{"formula": "Sb_Si substitutional defect at the coincidence-site interface of B20-type CoSi(001) and N-terminated TiN(111)", "case": "one solute atom per 1.15 nm², matched at 6:15 surface cells, rotated by 0°, TiN strained by 1.5% and -2.4%", "xc": "r²SCAN", "remark": "not checked against measurements; an idealized interface, with no sites tried inside the TiN; r2SCAN probably overstates its magnetism; may not be fully relaxed; the host has moments that may be an artifact; the interface was relaxed in a higher electronic state", "free-surface segregation energy from a substitutional site in bulk CoSi (negative if bound) (solute on the TiN fracture surface) [eV]": -2.04}
{"formula": "WO3 glass", "case": "reaction W-O + HCl → W-Cl + H-O of one molecule with one W-O bond, at one 1.93 Å bond picked as typical, with the attacked W bonded to 6 O, and the leaving O to 2 W at an angle of 109° to the bond, at the transition state", "xc": "r²SCAN+rVV10", "remark": "a learned potential made the glass; its cells are open ones, with large voids; the attacked bond doesn't fully break", "imaginary wavenumber with the rest of the glass held still [cm-1]": 201, "distance from the attacked W to the leaving O [Å]": 2.07, "distance from the attacked W to the molecule's Cl [Å]": 3.03, "distance from the molecule's Cl to the transferred H [Å]": 1.63, "distance from the leaving O to the transferred H [Å]": 1.12}
{"formula": "monoclinic zirconium dioxide", "case": "Cl–Si defect pair (Cl_O–Si_Zr), charge +1, on the O site with 3 Zr at 2.05 to 2.16 Å", "xc": "r²SCAN", "Bader charge of Zr (one atom 3.3 Å from the defect's centre) [e]": 2.62, "Bader charge of O (one atom 3.3 Å from the defect's centre) [e]": -1.35, "Bader charge of Zr (one atom 3.5 Å from the defect's centre) [e]": 2.60, "Bader charge of O (one atom 3.6 Å from the defect's centre) [e]": -1.30, "Bader charge of O (one atom 3.9 Å from the defect's centre) [e]": -1.29, "Bader charge of O (one atom 4.0 Å from the defect's centre) [e]": -1.31}
{"formula": "clean rutile GeO2(110) surface", "case": "etch step (*O)GeCl4 → the surface without it + GeCl4(g) (GeCl4 leaving; once the site has reacted with 4 HCl), 1.07 nm² cell", "xc": "HSE06-D3(BJ)//r²SCAN+rVV10", "remark": "sensitive to the slab's thickness", "calculated gap of the thin slab with its surface states (before the step) [eV]": 2.61, "highest occupied level of the slab (before the step, relative to vacuum) [eV]": -8.46, "lowest unoccupied level of the slab (before the step, relative to vacuum) [eV]": -5.85, "calculated gap of the thin slab with its surface states (after the step, with any gaseous product gone) [eV]": 3.54, "highest occupied level of the slab (after the step, with any gaseous product gone, relative to vacuum) [eV]": -8.12, "lowest unoccupied level of the slab (after the step, with any gaseous product gone, relative to vacuum) [eV]": -4.58}
{"formula": "α-cristobalite SiO2(101) with 4.9 single silanols per nm²", "case": "band of the rock of CH2 bonded to C and N (mixed with the rock of CH3 bonded to C; one mode per cell) at the reacting site before the step O-Hf(NEtMe)(OH)2* + H2O → O-Hf(OH)3* + HNEtMe (earlier: Hf(NEtMe)4 binds at O-H and loses NEtMe as HNEtMe, then H2O replaces the grafted group's NEtMe with OH, releasing HNEtMe (twice)), 1.6 nm² cell", "xc": "r²SCAN+rVV10", "remark": "not checked against measurements", "infrared intensity (per cell, field normal to the surface) [km/mol]": 2.5}
{"formula": "rock-salt CaO supercell with 2 of its 16 Ca atoms replaced by Zn", "case": "one quasi-random cell, stress-free, space group Fmm2", "xc": "DD-PBE0 on r²SCAN+rVV10 geometries", "remark": "not checked against measurements", "calculated band gap [eV]": 6.0}
{"formula": "bare Mo(110)", "case": "C atom (bonded to 3 H and O; one of 3 alike) of intact adsorbed SiPh(OMe)3, coverage 0.65 per nm²", "xc": "RPBE ΔSCF on r²SCAN+rVV10 geometries", "remark": "not checked against measurements", "core-level C 1s binding-energy shift (relative to C bonded to 3 H and O in gaseous SiPh(OMe)3, after adding the adsorbate-free surface's work function) [eV]": -0.95}
{"formula": "bare rutile TiO2(110)", "case": "ordered monolayer of the carboxylic acid C7H6O2 (R-COOH → RCOO* + H*, R = phenyl, H* on a surface anion)", "xc": "r²SCAN+rVV10 on rev-vdW-DF2 geometries", "remark": "this kind of calculation missed its lab check; sensitive to the slab's thickness; at one density or more, not every molecule is bonded to the surface; at one density or more, protons moved, so the layer isn't quite the equation's product", "packing density with the lowest energy per molecule (out of 2.61, 3.49 and 5.23) [molecules/nm²]": 2.61}
{"formula": "4H-SiC", "sg": "P63mc", "case": "F on C's site next to Ge on Si's site, in its lowest form at each charge", "xc": "HSE", "remark": "not checked against measurements", "lowest principal value of the elastic dipole (positive if it expands the crystal) (charge +1, Fermi level at the valence band top) [eV]": -1.6, "middle principal value of the elastic dipole (positive if it expands the crystal) (charge +1, Fermi level at the valence band top) [eV]": 9.4, "highest principal value of the elastic dipole (positive if it expands the crystal) (charge +1, Fermi level at the valence band top) [eV]": 20.8}
{"formula": "carbon", "sg": "Fd-3m", "case": "As–H defect pair (As_C–H_i), net spin 0 μB at charge +2 and 1 μB at charge +1", "xc": "r²SCAN", "remark": "the pair isn't bound at some charges", "mass-weighted displacement ΔQ between the charge states (+2/+1) [amu^½ Å]": 1.18, "largest displacement of an atom between the charge states (+2/+1) [Å]": 0.51}
{"formula": "non-crystalline In–Ga–Zn oxide with [In]:[Ga]:[Zn] = 10:1:1", "case": "In atom (bonded to 5 O; 3.56 Å from the defect) at an O vacancy (charge +2; the missing O was bonded to 2 In and 2 Zn; nearest metals Zn at 2.2 Å, In at 2.3 Å, In at 2.5 Å, Zn at 2.5 Å and In at 3.4 Å)", "xc": "HSE06 on r²SCAN geometries", "remark": "such values missed their lab check, which had only other elements; a learned potential made the glass", "quadrupole coupling C_Q of ¹¹⁵In [MHz]": -122}
{"formula": "TiSi", "sg": "Pnma", "case": "dissolved Ru, rich limits set by the pure elements or spontaneous vacancies, ignoring other compounds", "xc": "optB86b-vdW on r²SCAN geometries", "remark": "the same calculation in r2SCAN missed its lab check", "equilibrium activation energy of diffusion by Ti vacancies, from its most stable site (Ti-rich) [eV]": 7.48, "equilibrium activation energy of diffusion by Ti vacancies, from its most stable site (Si-rich) [eV]": 4.44}
{"formula": "Si2CN4", "sg": "Aea2", "case": "interstitial Pt", "xc": "r²SCAN with HSE06 band edges", "remark": "a lower state may be missing; such peaks were too low in GaN", "emission peak if radiative (hole capture at charge -2) [eV]": 2.77}
{"formula": "monoclinic (P21/c) HfO2 with La on 12.5% of the cation sites and compensating vacancies on 3.12% of the O sites, with the dopants filling adjacent cation planes in turn, normal to the polar phase's a axis", "case": "stress-free, Hf28La4O62 cell", "xc": "r²SCAN+rVV10", "mean Born effective charge of La [e]": 4.21, "mean Born effective charge of Hf [e]": 5.10, "mean Born effective charge of O [e]": -2.58}
{"formula": "bare m-HfO2(-111) surface", "case": "surface Hf atom (bonded to 6 O, and to C of the adsorbate; 1.3 Å below the adsorbate-free surface's top heavy atom; one of 3 alike) beside intact adsorbed MgCp2, coverage 0.76 per nm²", "xc": "r²SCAN+rVV10", "remark": "partly dissociated, with a bond stretched by over 18%", "shortest bond length Hf-O [Å]": 2.07, "longest bond length Hf-O [Å]": 2.25, "bond length Hf-C (to the adsorbate) [Å]": 2.57}
{"formula": "hydroxylated α-Al2O3(0001) slab bearing 15.3 bridging OH per square nanometer of surface", "case": "band of the symmetric Ru-C stretch of CH bonded to two C and Ru (one mode per cell) at the reacting site after the step O-H* + RuCp2 → O-Ru(C5H5)* + CpH, 1.4 nm² cell", "xc": "r²SCAN+rVV10", "remark": "such values missed their lab check in r2SCAN+rVV10; the product may have lower forms; less sure, as it couples to atoms that were held", "harmonic wavenumber [cm-1]": 430, "harmonic wavenumber with D in place of H [cm-1]": 410}
{"formula": "bare Si(111), with adatoms and rest atoms (2×2)", "case": "F atom (bonded to Si of the surface) of reacted HF (split into F (on Si) and H (on Si)), coverage 0.65 per nm²", "xc": "HSE06 ΔSCF on r²SCAN+rVV10 geometries", "remark": "not checked against measurements; the real surface's full reconstruction is left out; other products may be lower", "core-level F 1s binding-energy shift (relative to F bonded to H in gaseous HF) [eV]": -3.82}
{"formula": "wurtzite GaN with Ca on 25% of the cation sites and Nb on 12.5% of the cation sites", "case": "stress-free, one quasi-random Ga30Ca12Nb6N48 cell", "xc": "HSE", "remark": "not checked against measurements; functionals disagree widely", "electromechanical coupling kt² [%]": 0.1}
{"formula": "otherwise clean α phase of the c(4×4) reconstruction of GaAs(001)", "case": "reaction AsH3(g) + Cl* → AsH2* + HCl(g) (exchange with a surface group; the molecule's H atom bonds to the surface group's Cl atom, and the rest of the molecule stays on the surface) at a surface Ga atom, a neighbouring As bears H, the dimer is the middle one of its block, 1.28 nm² cell", "xc": "r²SCAN+rVV10", "remark": "not checked against measurements; a lower path may exist; the barrier may be largely the molecule's release from another site", "activation barrier (from the adsorbed state) [eV]": 1.53, "transition-state energy (relative to the separated reactants) [eV]": 0.85, "reverse barrier (from the adsorbed products) [eV]": 0.21}
{"formula": "N at the Σ7 (111) twist grain boundary of fcc Cu", "case": "interstitial, 2.58 solute atoms per nm²", "xc": "LAK + Landauer transport", "remark": "the same calculation in r2SCAN missed its lab check on pure metals' clean boundaries; may not be converged", "specific resistance added to the clean boundary's [fΩ m²]": 0.429, "specific resistance [fΩ m²]": 0.533, "mean electron reflection probability [%]": 37.3, "Landauer conductance per area [×10¹⁵ S/m²]": 0.6990}
{"formula": "non-crystalline In–Ga–Zn oxide with [In]:[Ga]:[Zn] = 3:1:2", "case": "O atom (of a hydroxyl; neighbours In at 2.25 Å (which has 5 O), In at 2.27 Å (5 O), In at 2.51 Å (7 O); H at 0.979 Å; 0.98 Å from the defect) at interstitial H (charge +1; as a hydroxyl; nearest metals Zn at 2.5 Å, In at 2.5 Å, In at 2.8 Å, In at 2.9 Å and Ga at 2.9 Å), 1 eV broadening, energy scale calibrated to ZnO's measured peak", "xc": "r²SCAN with half a core hole", "remark": "not checked against measurements; a learned potential made the glass", "peak cross-section of the O K-edge absorption (1st of 3 peaks) [Mb]": 0.78, "peak cross-section of the O K-edge absorption (2nd of 3 peaks) [Mb]": 0.77, "peak cross-section of the O K-edge absorption (3rd of 3 peaks) [Mb]": 1.25}
{"formula": "amorphous phase of Ni5Al3", "case": "melt-quenched, begun with parallel moments", "xc": "r²SCAN on PBEsol geometries", "remark": "this functional tends to overestimate metals' moments; a learned potential made the glass", "mean size of an atom's magnetic moment [μB]": 0.01, "largest size of an atom's magnetic moment [μB]": 0.22}
{"formula": "rock-salt PbSe", "sg": "Fm-3m", "case": "Au on Pb's site", "xc": "HSE06 + a hydrogenic model with r²SCAN's band mass", "remark": "spin-orbit coupling matters here, and is left out; less sure for a partly filled d or f shell; this method missed its lab check", "transition level above valence band (0/-1) [eV]": 0.00, "transition level below conduction band (0/-1) [eV]": 0.72}
{"formula": "LiF(100) slab", "case": "ligand transfer F* + SOCl2 → Cl* + SOFCl, which hands Cl to a top Li atom (originally bonded to 5 F), 1.18 nm² cell", "xc": "RPBE//r²SCAN+rVV10", "remark": "not checked against measurements", "adsorption energy before reaction (negative if bound) [eV]": 0.21, "reaction energy (from the separated reactants to the separated products) [eV]": 0.46, "reaction energy (from the separated reactants to the adsorbed products, before desorption) [eV]": 0.60, "desorption energy of the gaseous product [eV]": -0.14}